Simulation summary

With r²SCAN+rVV10, we obtain for an O atom (bonded to H and C, and to Ti of the surface) of intact adsorbed EtOH on bare (101) surface of anatase TiO2 (areal coverage of 0.86 per square nanometer) an oxygen–hydrogen bond length of 0.97 Å, an oxygen–carbon bond length of 1.45 Å, an O(adsorbate)-Ti(surface) bond distance of 2.21 Å and a z − z(top heavy atom of the adsorbate-free surface) of 1.2 Å.
Calculations on a surface O atom (bonded to H and Hf, and to Ti of the adsorbate; accepting an H bond from O; 1.7 Å below the adsorbate-free surface's top heavy atom) beside the adsorbed product of the step O-H* + Ti(OiPr)4 → O-Ti(OiPr)3* + iPrOH on a-HfO2 (6.7 OH/nm²) (areal coverage of 0.84 per square nanometer) with r²SCAN+rVV10 (remark: one small patch, and a learned potential made the glass; the product may have lower forms) yield an oxygen–hydrogen bond length of 0.97 Å, an oxygen–hafnium bond length of 2.21 Å, an O–Ti(ads) bond length of 2.10 Å and a H-to-acceptor distance in the hydrogen bond received from oxygen of 1.94 Å.
Calculations on a surface O atom (bonded to H and Zn, and to Zn of the adsorbate; donating an H bond to O; 0.6 Å above the adsorbate-free surface's top heavy atom) beside the adsorbed product of the step O-ZnEt* + H2O2 → O-Zn(OEt)* + H2O (earlier: ZnEt2 binds at O-H and loses Et as C2H6) on hydroxyl-terminated wurtzite ZnO(0001) with bridging OH at a surface density of 5.6 nm⁻² (areal coverage of 0.92 per square nanometer) with r²SCAN+rVV10 (remark: the slab has an unscreened polarization field; the product may have lower forms) yield an oxygen–hydrogen bond length of 0.97 Å, an oxygen–zinc bond length of 1.98 Å, an O–Zn(ads) bond length of 1.91 Å and a H···O hydrogen-bond length (as donor) of 2.08 Å.